{"compound": "OH⁻-induced Si–Si cleavage of SiF3-SiH2SiH3 in water (cluster model for Si)", "system": "3 further explicit waters, etchant at 1 mol/L, associative path", "method": "r²SCAN-D4/SMD//B3LYP-D4", "remark": "this method missed its lab check; no saddle was found, so a constrained structure stands in for it", "Gibbs free energy change at 25 °C from the separated reactants to transition state 1 (Si-O bond-forming step) [kJ/mol]": 40.4}
{"compound": "aqueous cleavage of the Sn-O bond of Sn(OH)3-OGa(OH)2(H2O) (a cluster model of an oxide of In, Ga, Zn or Sn, such as IGZO or ITO) by HCl", "system": "3 further explicit waters, etchant at 1 mol/L, its parts already together, a path on which the metal first binds the new group", "method": "PBE0-D3(BJ)/SMD//B3LYP-D4", "remark": "this method missed its lab check; includes the metal's uptake of water; the metal may hold too few waters; forms with a further bridge, which can be much lower, were left out", "Gibbs free energy change at 25 °C from the separated reactants to transition state 1 (Sn-Cl bond-forming step) [kJ/mol]": -34.6, "free energy at 25 °C of the intermediate with the bond unbroken and a new non-aqua ligand on the metal centre, relative to the isolated reactants [kJ/mol]": -101.6, "Gibbs energy at 25 °C of the second transition state, where the tin–oxygen bond breaks, referenced to infinitely separated reactants [kJ/mol]": -54.0, "relative Gibbs energy of the post-reaction complex (25 °C, separated reactants as zero) [kJ/mol]": -88.5}